Q: What does r2SCAN+rVV10 give for the (001) surface of CsLa2CuSe4 in Cmcm (outermost layer CsCuSe, subsurface Se, from the bulk band edges)?
A: The ionization energy is 4.13 eV.